DFT results

[GGA-PBEsol] Ru2NbVO8 in Immm: average bond length from V to its 6 closest atoms = 1.906 angstrom
[GGA-PBE] HfTiVMoO8 in P2: average bond length from V to its 6 closest atoms = 1.983 angstrom, average bond length from Mo to its 6 closest atoms = 1.988 angstrom